First-principles data

LAK on r2SCAN geometries gives an O atom (bonded to 2 In and 2 Zn; 3.32 Å from the defect) at an O vacancy holding two H (charge +2; as one H on metal and a hydroxyl; the missing O was bonded to 1 In, 1 Ga and 2 Zn; nearest metals Ga at 1.8 Å, Zn at 2.1 Å, In at 2.3 Å, Zn at 2.5 Å and Zn at 3.3 Å) in a-InGaZnO4 (cooling rate 270 K/ps) (remark: such values missed their lab check; a learned potential made the glass) an oxygen-17 quadrupolar coupling C_Q of 2.43 MHz.